We ran HSEsol on In4NP2As (space group P1, triclinic) and found that its calculated ε(lowest unoccupied) − ε(highest occupied) is 0.035 eV. When Ir substituting for Ru in CaRuO4 (space group I41/amd) (1 in 8) is calculated with DFT-LDA, the calculated ε(lowest unoccupied) − ε(highest occupied) is 0.173 eV. When the Bi_Tc defect in SrTcO3 (space group C2/m, monoclinic) (1 out of 6) is calculated with DFT-LDA, the calculated ε(lowest unoccupied) − ε(highest occupied) is 0.000 eV. We ran r2SCAN+rVV10 on Ca substituting for Ba (13-fold site) in Ba2LaRh (space group P4/nmm) (1 in 16) and found that its calculated ε(lowest unoccupied) − ε(highest occupied) is 0.000 eV. When the Ge_Sb defect (site 1 of 4) in ordered In0.75Al0.25As0.5Sb0.5 (space group Cm, monoclinic) (1 out of 8) is calculated with rev-vdW-DF2, the calculated ε(lowest unoccupied) − ε(highest occupied) is 0.000 eV. When the Pb_Al defect in K2AlH5 (space group P4/mmm, tetragonal) (1 out of 4) is calculated with DD-PBE0, the calculated ε(lowest unoccupied) − ε(highest occupied) is 1.501 eV, the net spin magnetisation per cell is 0.998 Bohr magnetons and the maximum atom-resolved spin moment is 0.202 Bohr magnetons. We ran HSE06 hybrid DFT on the Mo_Ta defect (site 2 of 2) in LuScTa2O8 (space group P2, monoclinic) (1 out of 4) and found that its calculated ε(lowest unoccupied) − ε(highest occupied) is 2.168 eV, its net spin magnetisation per cell is 1 Bohr magnetons and its maximum atom-resolved spin moment is 0.862 Bohr magnetons. We ran optB88-vdW on Ba3PtAs4 (space group Immm, orthorhombic) and found that its calculated ε(lowest unoccupied) − ε(highest occupied) is 0.000 eV. When the Ga_Zn defect in Ba2ZnAs2 (space group C2/c, monoclinic) (1 out of 6) is calculated with HSE06 hybrid DFT, the calculated ε(lowest unoccupied) − ε(highest occupied) is 0.000 eV. When Bi substituting for Ge in thortveitite-type Sc2Ge2O7 (space group C2/m) (1 in 6) is calculated with DSH, the calculated ε(lowest unoccupied) − ε(highest occupied) is 3.353 eV, the net spin magnetisation per cell is 1 Bohr magnetons and the maximum atom-resolved spin moment is 0.285 Bohr magnetons. We ran vdW-DF-cx on the Cr_In defect in chalcopyrite copper indium telluride (1 out of 8) and found that its calculated ε(lowest unoccupied) − ε(highest occupied) is 0.000 eV. We ran HSE06 hybrid DFT on Bi substituting for Pt in half-Heusler TiPtGe (space group F-43m) (12.5% Bi) (remark: doubtful: the moment doesn't fit the electron count, so bands are partly filled on this k-mesh) and found that its calculated ε(lowest unoccupied) − ε(highest occupied) is 0.000 eV, its net spin magnetisation per cell is 3.25 Bohr magnetons and its maximum atom-resolved spin moment is 0.803 Bohr magnetons. When the V_Ag⁰ defect in AgCu2SbS4 (space group I-42m, tetragonal) (32-atom supercell) is calculated with r2SCAN meta-GGA, the calculated ε(lowest unoccupied) − ε(highest occupied) is 0.000 eV. When Ag substituting for Ge (site 4 of 4) in Ge4SSe3 (space group P21) (1 in 16) is calculated with HSE06 hybrid DFT, the calculated ε(lowest unoccupied) − ε(highest occupied) is 0.000 eV. When the Ge_Ga defect in CsGaS3 (space group P21/c, monoclinic) (1 out of 8) is calculated with GW (G0W0@r2SCAN), the calculated ε(lowest unoccupied) − ε(highest occupied) is 1.830 eV. We ran AM05 on Si substituting for Sb in BaInSb (space group Pnma) (1 in 8) and found that its calculated ε(lowest unoccupied) − ε(highest occupied) is 0.000 eV.